1. orthorhombic ordered LaGa₀.₇₅Al₀.₂₅ (space group Pmm2): DFT-r2SCAN net magnetic moment μ 0.0 μB/atom
2. cubic Ti₄Ni₂O (space group Fd-3m): DFT-PBEsol (remark: in its own antiferromagnetic order) net magnetic moment μ 0.0 μB/atom
3. orthorhombic MnFe₂Al₃ (space group Pmmm): DFT-r2SCAN net magnetic moment μ 0.0 μB/atom
4. rhombohedral Y₂PtS (space group R-3m): DFT-r2SCAN net magnetic moment μ 0.0 μB/atom
5. monoclinic Rb₄RuO₅ (space group C2): DFT-r2SCAN net magnetic moment μ 0.0 μB/atom
6. Tl2Hg2NiCl8 (space group C2/m): r2SCAN+U+rVV10 net magnetic moment μ 0.0 μB/atom
7. trigonal Ba₂P (space group P-3m1): r2SCAN+rVV10 net magnetic moment μ 0.0 μB/atom
8. monoclinic Cs₄RuO₅ (space group C2): DFT-r2SCAN net magnetic moment μ 0.0 μB/atom
9. YB (space group R-3m): r2SCAN+rVV10 net magnetic moment μ 0.0 μB/atom
10. monoclinic NaCu₂(SeO₄)₂(OH)₂ (space group C2/m): DFT-r2SCAN net magnetic moment μ 0.1 μB/atom
11. monoclinic K₂NpPu₂S₆ (space group C2/m): r2SCAN+rVV10 net magnetic moment μ 1.2 μB/atom
12. tetragonal CuAlOTe (space group P4/nmm): DFT-r2SCAN net magnetic moment μ 0.0 μB/atom
13. rhombohedral Ba₆GaN (space group R-3): DFT-r2SCAN net magnetic moment μ 0.0 μB/atom
14. monoclinic Cs₃ScNp₂S₆ (space group C2/m): r2SCAN+rVV10 net magnetic moment μ 0.0 μB/atom
15. BaIrGe (space group P4/nmm): r2SCAN+rVV10 net magnetic moment μ 0.0 μB/atom
16. monoclinic CuOF₂ (space group C2/m): r2SCAN+rVV10 net magnetic moment μ 0.0 μB/atom
17. tetragonal BaRhZn (space group P4/nmm): DFT-r2SCAN net magnetic moment μ 0.0 μB/atom
18. orthorhombic Ba₃Sr₂Ag (space group Immm): DFT-r2SCAN net magnetic moment μ 0.0 μB/atom
19. monoclinic Rb₅Re₂N₆ (space group C2/c): DFT-r2SCAN net magnetic moment μ 0.0 μB/atom
20. Ba12Au6Al (space group Im-3): DFT-r2SCAN net magnetic moment μ 0.0 μB/atom
21. orthorhombic Sr₄Cr₃O₁₀ (space group Cmce): r2SCAN+U net magnetic moment μ 0.0 μB/atom
22. triclinic Ag₃CoF₇ (space group P1): r2SCAN+U net magnetic moment μ 0.0 μB/atom
23. triclinic Bi₇O₄(PO₄)₄ (space group P-1): DFT-r2SCAN net magnetic moment μ 0.0 μB/atom
24. cubic Rb₂LiAmCl₆ (space group Fm-3m): r2SCAN+rVV10 net magnetic moment μ 0.6 μB/atom